Simulation summary

1. Rb₄MgAs₂ (R-3m, no. 166): r2SCAN+rVV10 shifted to the HSE06 gap refractive index at long wavelengths 2.32, electronic permittivity 5.39, refractive index at 589 nm 2.75, birefringence at long wavelengths 0.314, birefringence at 589 nm 0.755, onset of direct absorption at 1 per μm 1.45 eV